Computed values

According to r²SCAN, DyHg2 (space group P6/mmm) has an imaginary part of the interband dielectric function at 3 eV of 13 and an imaginary part of the interband dielectric function at 5 eV of 7.9.
At the r²SCAN level, Mg3Au4 (space group R-3) shows an imaginary part of the interband dielectric function at 0.5 eV of 128, an imaginary part of the interband dielectric function at 0.75 eV of 60, an imaginary part of the interband dielectric function at 1 eV of 35, an imaginary part of the interband dielectric function at 1.25 eV of 30, an imaginary part of the interband dielectric function at 1.5 eV of 27 and an imaginary part of the interband dielectric function at 2 eV of 14.
At the r²SCAN level, Rh14CuZn (space group P4/mmm) shows an imaginary part of the interband dielectric function at 0.5 eV of 223, an imaginary part of the interband dielectric function at 0.75 eV of 147, an imaginary part of the interband dielectric function at 1 eV of 110, an imaginary part of the interband dielectric function at 1.25 eV of 72, an imaginary part of the interband dielectric function at 1.5 eV of 50 and an imaginary part of the interband dielectric function at 2 eV of 27.
At the r2SCAN+U level, Cu3MgFe2O8 (space group R-3m) shows an imaginary part of the interband dielectric function at 3 eV of 5.4 and an imaginary part of the interband dielectric function at 5 eV of 3.3.
According to r²SCAN, Sc4RuPd2In (space group R-3m) has an imaginary part of the interband dielectric function at 3 eV of 8.1 and an imaginary part of the interband dielectric function at 5 eV of 10.
At the r²SCAN level, YbPdSn2 (space group Cmcm) shows an imaginary part of the interband dielectric function at 0.5 eV of 78, an imaginary part of the interband dielectric function at 0.75 eV of 48, an imaginary part of the interband dielectric function at 1 eV of 27, an imaginary part of the interband dielectric function at 1.25 eV of 22, an imaginary part of the interband dielectric function at 1.5 eV of 20 and an imaginary part of the interband dielectric function at 2 eV of 18.
At the r²SCAN level, Y2PSe (space group R-3m) shows an imaginary part of the interband dielectric function at 0.5 eV of 5.1, an imaginary part of the interband dielectric function at 0.75 eV of 1.6, an imaginary part of the interband dielectric function at 1 eV of 1.1, an imaginary part of the interband dielectric function at 1.25 eV of 8.2, an imaginary part of the interband dielectric function at 1.5 eV of 3.1 and an imaginary part of the interband dielectric function at 2 eV of 1.4.
According to r2SCAN+rVV10, Sr4P (space group Pm-3m) has an imaginary part of the interband dielectric function at 3 eV of 4.8 and an imaginary part of the interband dielectric function at 5 eV of 2.0.